{"compound": "Co₂IrNi₃Ga₂", "space_group": "#115", "method": "SevenNet-l3i5 (machine-learned potential)", "bulk modulus [GPa]": 186}
{"compound": "Ni₄Cu₅Al₃", "space_group": "#156", "method": "DFT (r2SCAN)", "volume [Å³ per atom]": 11.5}